* VAsO5 (P-1): MACE-MPA-0+D3(BJ) (machine-learned potential) (remark: doubtful: it relaxed to a cell whose proportions differ from the given one's by over 8%) bulk elastic modulus 16 GPa
* GaIn5As5Sb (P3m1, No. 156), neutral Ga vacancy, 48-atom host supercell: HSE06+D3(BJ)-ATM (remark: doubtful) net spin magnetic moment per cell 0.500 μ_B, largest local spin magnetic moment μ_spin 0.091 μ_B